Simulation summary

DD-PBE0 on HSE06 geometries gives Sb on the N site in wurtzite aluminum nitride (P6₃mc, hexagonal) (charge +1, spin 1/2, about C3v symmetry, nucleus: Sb with 4 Al at 2.39 to 2.55 Å, part of the defect and with the most spin) (remark: the isotropic part lacks core polarization) an isotropic ¹²¹Sb hyperfine coupling a of 127 MHz and an axial ¹²¹Sb hyperfine coupling b (A∥ = a + 2b) of 446 MHz.